DFT results

The reaction AlEt3 → AlEt2* + Et* (AlEt3 = triethylaluminium) at a full inhibitor layer of aniline (bound by aniline → C6H6N* + ½ H2; 1.9 per nm²), less one molecule per cell, on clean Ru(0001) surface (A = 1.57 nm² per cell) was studied in optB88-vdW//r2SCAN+rVV10 (remark: not checked against measurements), where its ΔE, separated reactants → adsorbed products equals -2.37 eV.